| formula | symmetry | case | functional | result |
|---|---|---|---|---|
| monoclinic Cl1 Li2 O2 V1 | C2/m | temperature: 300 | r2SCAN+U | four-phonon contribution to the total scattering rate of heat-carrying phonons at 300 K (BTE, r2SCAN+U) 12.6 %; r2SCAN+U BTE phonon MFP at 50% thermal conductivity accumulation at 300 K 5.8 nm |
| Mo2NiP3 | P63/mmc | - | r2SCAN | mass per unit volume 6.92 g/cm³; signed distance to the hull of all other phases (positive above) -2 meV/atom; crystal binding energy relative to isolated atoms 5.00 eV/atom; electronic DOS g(E_F) 0.27 per eV per atom |
| orthorhombic Rb2 Sn1 Te4 (1 0 0) | Pnma | - | r2SCAN | surface energy per unit area 0.18 J/m2 |
| hexagonal aluminum antimonide (AlSb) | P63mc | - | derived from AMSET without the carriers' screening of phonons (r2SCAN's bands fitted to HSE06's, with spin-orbit coupling), and from the phonons' Boltzmann equation (r2SCAN) | ZT_max (n-type, T = 900 K, κ_ph scaled from 300 K) 0.66 |